| Formula | Symmetry | System | Theory | Result | measured |
|---|---|---|---|---|---|
| C15 Bi2K (111) surface | - | - | r²SCAN+rVV10 | γ_surf 0.4 J m-2 | - |
| Rb2CuF5 | P4/mmm | - | DFT-r2SCAN | heat of formation -2.4 eV/atom | - |
| Ag2RbS4Sb | P3221 | neutral missing S atom (V_S), S-rich limit | DFT-r2SCAN | formation energy 0.7 eV | - |
| FeGeSi30 | P1 | - | evGW0 | computed energy band gap 0.9 eV | - |
| Li2Ni3O8Sn | C2/m | neutral missing Ni atom (V_Ni) | r²SCAN+U | change in net spin moment caused by a single vacancy -4 μ_B | - |
| DyGa5Ni | P4/mmm | - | DFT-r2SCAN | heat of formation -0.5 eV/atom | - |
| Ga3N5Sr3 (10-1) surface | P-1 | - | DFT-r2SCAN | γ_surf 0.9 J m-2 | - |
| IrMo3Ta4 | Im-3m | - | DFT-PBEsol | bulk elastic modulus 263 GPa | - |
| H14SiC4N2F6 | P-1 | - | DFT-HSE06 | computed energy band gap 9.2 eV | - |
| AgZnGaSe3 | Cm | - | r²SCAN+rVV10 | hydrogenic donor ionization energy E_D 13.8 meV; a_B* of a hydrogen-like donor 50.9 Å; total (electronic + ionic) dielectric constant ε_0 for screening of a point charge 10.3 | - |
| Mg2V2O7 | C2/c | (011) surface | DFT-r2SCAN | γ_surf 0.7 J m-2 | - |
| BiI3-type vanadium(III) bromide | - | - | r²SCAN+rVV10 | heat of formation -1.2 eV/atom | formation enthalpy = -447 kJ/mol (BiI3 type) |
| As12Be8P4Si7V | P1 | - | r²SCANh | heat of formation -0.3 eV/atom | - |
| Ca3Ge4Rh4 | I-43m | - | DFT-r2SCAN | cell volume per atom 20 A^3/atom | - |
| Er3InS6 | Cmc21 | - | DFT-r2SCAN | heat of formation -2.0 eV/atom | - |
| VSi17N24 | Pm | - | DFT-r2SCAN | heat of formation -1.2 eV/atom | - |